Simulation summary

Crystal & Space group & Case & Method & Result \\
\hline
ordered Al0.75Sc0.25N & P-43m & +1.6% uniaxial deformation along [110], cell otherwise fixed & GGA-PBE & energy relative to the unstrained cell 2.694 meV/atom; uniaxial stress, positive in tension 4.746 GPa \\
ordered In0.5Ga0.5N & P3m1 & biaxial ε_∥ = -3%, (11-20) plane & GFN1-xTB (tight binding) & energy relative to the unstrained cell 13.49 meV/atom; mean in-plane stress, positive in tension -4.914 GPa \\
Ba1 Bi1 Na1 O6 Ti1 & F-43m & +2% uniaxial deformation along [001], cell otherwise fixed & PET-OMAD-S (machine-learned potential) & energy relative to the unstrained cell 4.137 meV/atom; uniaxial stress, positive in tension 4.863 GPa \\
C1 N1 Ti2 & R-3m & biaxial ε_∥ = -3%, (0001) plane & CHGNet 0.3.0 (machine-learned potential) & energy relative to the unstrained cell 20.84 meV/atom; mean in-plane stress, positive in tension -11.88 GPa \\